| compound | functional | remark | work of separation [J/m²] | work of adhesion (at most twice the metal's surface energy) [J/m²] | contact angle [degrees] |
|---|---|---|---|---|---|
| NiAl(110) in contact with BaO(001) | r2SCAN+rVV10 | this method failed a lab check: a work of adhesion's change between two substrates | 0.97 | 0.97 | 121 |